Computed values

When a Zn atom (neighbours O at 1.90, 1.98 and 2.05 Å; H at 1.63 Å; nearest metal In at 3.26 Å; 1.63 Å from the defect) at an O vacancy holding two H (charge 0; as two H on metals; the missing O was bonded to 1 In, 1 Ga and 1 Zn; nearest metals Zn at 2.6 Å, In at 2.6 Å, Ga at 2.7 Å, Zn at 2.9 Å and Zn at 3.2 Å) in InGaZnO4 in a low-density amorphous state at 5.53 g/cm³ is calculated with r2SCAN ΔSCF (remark: not checked against measurements; a learned potential made the glass), the ΔBE(Zn 2p) relative to the Zn mean in the defect-free film is -0.10 eV.